We ran r2SCAN on RhPt (I41/amd) and found that its 4d orbital population per Rh atom (occupied states) is 8.2, its E$_{F}$-referenced center of mass of the occupied Rh 4d partial DOS is -2.91 eV, its 5d orbital population per Pt atom (occupied states) is 8.9 and its E$_{F}$-referenced center of mass of the occupied Pt 5d partial DOS is -3.82 eV.
We ran r2SCAN+rVV10 on KNa$_{2}$At$_{3}$ (I4/mmm) and found that its ΔE(VB1–VB2) is 0.00 eV.
When Sc2Fe3Rh (P63/mmc) is calculated with r2SCAN, the distance between nearest iron atoms is 2.44 Å, the first-neighbor distance r(Fe–Rh) is 2.57 Å and the first-neighbor distance r(Sc–Rh) is 2.94 Å.
We ran r2SCAN+rVV10 on the 119Sn Mössbauer spectrum of BaSr2SnS4 (Imma) and found that its isomer shift (IS) at the Sn site relative to CaSnO$_{3}$ or SnO$_{2}$ is 4.07 mm/s, its electric quadrupole splitting at the tin nucleus is 0.06 mm/s, its EFG tensor eigenvalue V$_{zz}$ for Sn is -0.70 ×10²¹ V/m² and its (V$_{xx}$ − V$_{yy}$)/V$_{zz}$ at the Sn site is 0.09.
When BaNiF$_{5}$ (P2$_{1}$2$_{1}$2$_{1}$) is calculated with r2SCAN+U, the EFG tensor eigenvalue V$_{zz}$ for Ba is -3.55 ×10²¹ V/m², the (V$_{xx}$ − V$_{yy}$)/V$_{zz}$ at the Ba site is 0.51, the unsigned quadrupole coupling constant (QCC) of Ba is 20.3 MHz, the frequency of the uppermost Ba NQR line is 10.6 MHz, the EFG tensor eigenvalue V$_{zz}$ for Ni is -9.83 ×10²¹ V/m² and the (V$_{xx}$ − V$_{yy}$)/V$_{zz}$ at the Ni site is 0.09.
We ran r2SCAN on Co5Ni (P-62m) and found that its enthalpy of formation is 0.01 eV atom⁻¹.
We ran r2SCAN on Ba$_{6}$PtAg (P-31c) and found that its DOS(E$_{F}$) (with SOC) is 0.67 per eV per atom.
When Bi$_{3}$OBr$_{7}$ (P3m1) is calculated with r2SCAN+rVV10, the electron eff. mass (ab plane) is 0.46 mₑ and the m$_{e}$* along c is 19 mₑ.